DFT results

## diffusion of the substitutional P–V_Al complex along the [1-10]-axis Σ3 (111) symmetric tilt grain boundary of IrAl (CsCl type)
r2SCAN meta-GGA results
remark: not checked against measurements
defect segregation energy with respect to bulk IrAl (negative = bound): -0.64 eV